A surface Pt atom (bonded to 9 Pt, and to Si of the adsorbate; 0.2 Å above the adsorbate-free surface's top heavy atom) beside the adsorbed product of the step SiHMe3 → SiMe3* + H* on clean Pt(111) surface (adsorbed at an areal density of 0.94/nm²) was studied in PBEsol ΔSCF on r2SCAN+rVV10 geometries (remark: its lab check passed, but had no case like this; the program warned about the relaxation's electronic state; the product may have lower forms), where its core-level Pt 4f7/2 binding energy (from the Fermi level, calibrated to one measured line) equals 71.27 eV and its core-level Pt 4f7/2 binding-energy shift (relative to the substrate's own line) equals 0.21 eV.